Simulation summary

When the reaction Ru(acac)3* → Ru(CH3C(O)CHC(CH2)O)(acac)2* + H* on Ru(10-15) precovered with 5.9 Si per nm² (1.69 nm² cell, acac: acetylacetonate) is calculated with RPBE//rev-vdW-DF2, the energy of the transition state relative to the gas-phase reactant is 1.85 eV. We ran optB88-vdW//rev-vdW-DF2 on the reaction MoO2(acac)2* → MoO2(acac)* + acac* on Mo(110) precovered with 24.0 B per nm² (1.75 nm² cell, acac: acetylacetonate) (remark: the same calculation in rev-vdW-DF2 missed its lab check on clean surfaces' barriers; the search may have missed a lower arrangement of the layer; the saddle is mainly another motion than the bond's breaking) and found that its energy of the transition state relative to the gas-phase reactant is -1.95 eV. We ran r2SCAN+rVV10//rev-vdW-DF2 on HCHO* → HCO* + H* on Rh(111) precovered with 9.9 CO/nm² (periodic surface cell of 1.01 square nanometres) (remark: the same calculation in rev-vdW-DF2 missed its lab check on clean surfaces' barriers; the barrier may be too high, as the path starts above the reactants' lowest state; any barrier to entering the layer is left out; the slab's lower magnetic state isn't used) and found that its energy of the transition state relative to the gas-phase reactant is -0.56 eV.